Q: What does r²SCAN+rVV10 give for a vacuum-separated Hf0.5Zr0.5O2 (110) slab containing 8 cation layers and constructed from the monoclinic structure (space group P21/c) (Hf and Zr in alternate planes, with 3 H2O taken up on each face per 38 Å² cell) (remark: not checked against measurements; sensitive to the arrangement of H)?
A: The average bond length d of OH with 3 cation neighbors on the higher-vacuum-level side is 2.27 Å, the average Bader charge of OH bonded to 3 cations on the surface with the higher vacuum level is -0.69 e, the average bond length of H2O bonded to 1 cation on the surface with the higher vacuum level is 2.21 Å and the mean QTAIM charge of H2O bonded to 1 cation at the surface with the higher vacuum energy level is -0.02 e.